When the (Mg_Al–Zr_Al) defect complex in wurtzite aluminum nitride (charge -1, spin 1/2, about Cs symmetry, nucleus: Al with 4 N at 1.86 to 1.91 Å, 3.3 Å from the atom with the most spin, mean of 2 alike) is calculated with HSE06 hybrid DFT (remark: the isotropic part lacks core polarization), the smallest-magnitude principal component of A(²⁷Al) is 9.68 MHz, the intermediate-magnitude principal component of A(²⁷Al) is 10.6 MHz and the principal ²⁷Al hyperfine coupling of largest magnitude is 13.7 MHz.